Simulation summary

| Crystal | Theory | Remark | Barrier for descending the step by a hop, from its upper edge [eV] | Barrier for descending the step by exchange, from its upper edge [eV] |
|---|---|---|---|---|
| a single Ru adatom at a B step (with a triangular microfacet), with In in every third site of its edge, of Ru(0001) | r2SCAN+rVV10 | this method missed its lab check on barriers; the adatom is metastable, as it's lower once it enters or rearranges the surface; functionals disagree on its spin; the slab's magnetism may be an artefact; the added element's arrangement is assumed | 0.815 | 0.341 |